Crystal & Space group & Functional & Remark & Result \\
\hline
C30H28N2O4S4 & P-1 & HSE06 & - & theoretical smallest direct gap 1.87 eV; theoretical fundamental gap including spin–orbit effects 1.79 eV \\
CuMg2IrO6 & P21/c & HSE06 & - & theoretical smallest direct gap 0.56 eV \\
Ba4SbPCl2 & P2/m & HSE06 & - & theoretical smallest direct gap 1.34 eV; theoretical fundamental gap including spin–orbit effects 1.27 eV; theoretical lowest direct bandgap including spin-orbit interaction 1.27 eV \\
Ca3TeO4Br2 & Amm2 & r2SCAN & - & theoretical smallest direct gap 4.25 eV; theoretical fundamental gap including spin–orbit effects 4.05 eV \\
Tl2CdNpS4 & P2/m & HSE06 & - & theoretical smallest direct gap 1.80 eV \\
CoGe(BO3)2 & R-3 & HSE06 & - & theoretical smallest direct gap 4.96 eV \\
Rb5SrNbP4 & Cc & HSE06 & - & theoretical smallest direct gap 1.73 eV; theoretical fundamental gap including spin–orbit effects 1.64 eV \\
Tm3InS6 & Pnnm & HSE06 & 4f levels left out & theoretical smallest direct gap 1.85 eV \\